L12 CrPt3 [Pm-3m], (111) surface, 4.5 Å film; r²SCAN (remark: doubtful); net magnetic moment: 0.82 μB/atom
Hf2Mn3Fe [P63/mmc], (10-10) surface, 4.2 Å film; vdW-DF2; net magnetic moment: 1.71 μB/atom
FePd2Pt2 [Cm]; HSE06; net magnetic moment: 1.01 μB/atom
intermetallic FeCo4Ni3 [Pm]; PBEsol; net magnetic moment: 1.34 μB/atom
intermetallic RhCo5Ni2 [Pmmn], (100) face, 10.1 Å slab; PBEsol; net magnetic moment: 1.37 μB/atom
intermetallic Ti8Mn2CoRh5 [I4/mmm]; r²SCAN (remark: doubtful); net magnetic moment: 0.14 μB/atom
intermetallic Fe2Al [I41/amd]; HSE06; net magnetic moment: 1.81 μB/atom
Sc2V2O7 (scandium vanadium oxide) [C2/m], (010) face, 4.4 Å slab; r²SCAN+SOC; net magnetic moment: 0.18 μB/atom
LiAgPbMnCl6 [R3]; r²SCAN+rVV10; net magnetic moment: 0.50 μB/atom
intermetallic CrFe2Pd8 [C2/m], (100) face, 13.2 Å slab; PBEsol (remark: not the ground state); net magnetic moment: 1.02 μB/atom
intermetallic CoAg [P3m1]; HSE12; net magnetic moment: 1.05 μB/atom
ZrTiAg, (100) film, about 9 Å thick, with Cu for the outermost Ag; r²SCAN; net magnetic moment: 0.26 μB/atom
Eu2IrPt3 [R-3m]; r²SCAN; net magnetic moment: 2.30 μB/atom
intermetallic SmAgPb [P63mc], (10-10) face, 4.2 Å slab; PBEsol; net magnetic moment: 2.05 μB/atom
Ag3MnF7 (silver manganese fluoride) [Cm], (010) face, 3.5 Å slab; HSE03; net magnetic moment: 0.27 μB/atom
intermetallic NbFe4Pt5 [P4/mmm], (110) face, 7.7 Å slab; HSE06; net magnetic moment: 1.40 μB/atom
BaIrPtO6 [P312], (11-20) surface, 7.9 Å film; r²SCAN; net magnetic moment: 0.04 μB/atom
Ba4CrCuF12 (barium chromium copper fluoride) [C2/m]; PBEsol+U; net magnetic moment: 0.17 μB/atom
CaCoSb2 (calcium cobalt antimonide), (101) surface slab, ~8 Å thick, indexed on the ordered crystal's axes; HSE06; net magnetic moment: 0.38 μB/atom
intermetallic Hf5Co4Zn [P4/mmm], (110) face, 6.7 Å slab; PBEsol; net magnetic moment: 0.00 μB/atom
CoMn2S2O4 [Cm]; HSE12s; net magnetic moment: 0.59 μB/atom
L12 Fe3Ge, (311) face, 5.4 Å slab; HSE06; net magnetic moment: 2.13 μB/atom
intermetallic Mn3Ir [Pm-3m], (111) face, 6.2 Å slab; PBEsol+SOC (remark: doubtful: the cells may be in different spin or electronic states, so their differences needn't come from the stated change); net magnetic moment: 0.51 μB/atom
intermetallic Fe5Ir4 [I4/mmm]; r²SCAN+rVV10 (remark: not the ground state); net magnetic moment: 1.67 μB/atom